Computed values

PBE+D3(BJ) run on monoclinic Sb4SeTe5 (#12), neutral Sb monovacancy (next to 3 Se and 3 Te), 30-atom cell (remark: doubtful) finished: net spin magnetic moment per cell = 0.000 μ_B, maximum local spin moment = 0.000 μ_B